Calculations on the (100) surface of Ga3Al2Sb5 (space group C2) (9.7 Å film) with SOGGA yield an ionization potential of 4.7 eV.
With DFT (r2SCAN), we obtain for Mo13Ti13Si2C24 (space group P1) (widely separated impurity pair) (remark: doubtful: the reference from which the result counts may be unsound) an interaction energy of the pair (negative for attraction) of -1.487 eV.
With DFT (PBEsol), we obtain for Zn_{Al} in Al2Mo5Ti (space group R-3m) (sublattice concentration 1/8) a substitution energy of 0.9 eV.
Calculations on Mg_{In} in InCuLa (space group P31m) (sublattice concentration 1/9) with DFT (PBEsol) yield a density of states within about 0.4 eV of the Fermi level of 0.694 states/eV per atom.